Simulation summary

| Compound | Symmetry | Functional | Formation energy per atom [eV per atom] |
|---|---|---|---|
| BiGa2BO6 | C2/c | DFT-r2SCAN | -1.96 |